Crystal	Symmetry	Method	Remark	Formation energy [eV/atom]	lab value
Fe3PtNi8	Pmmm	SevenNet-l3i5 (machine-learned potential)	-	-0.10	-
TaVN2	P3m1	PET-OMat-S (machine-learned potential)	doubtful: it relaxed to a cell whose proportions differ from the given one's by over 8%	-0.83	-
SnO (tin(II) oxide)	P6_3mc	r2SCAN+rVV10	-	-0.88	SnO (P4/nmm): formation enthalpy -285.8 kJ/mol (298 K)
MnBi2VO6	C2/c	PBE+U	-	-1.95	-
TaWMo2P4	Pmm2	PBEsol	doubtful: it includes the strain energy of another functional's geometry	-0.75	-
Cs2TaPAs	Immm	r2SCAN	doubtful: it includes the strain energy of another functional's geometry	-0.12	-
Ge2Ga2Te5	P-3m1	LDA	-	-0.13	-
ordered Al0.5Ga0.5P0.5As0.5	I2_12_12_1	PBEsol	-	-0.42	-
ZrSi5C6	P3m1	PBE	-	-0.14	-
TiTaO4	R-3m	BLYP	doubtful: it includes the strain energy of another functional's geometry	-2.81	-
In2ScN3	Cmc21	PET-OMat-S+D3(BJ) (machine-learned potential)	-	-0.62	-
K2MgSnO4	F-43m	MACE-MPA-0 (machine-learned potential)	-	-1.82	-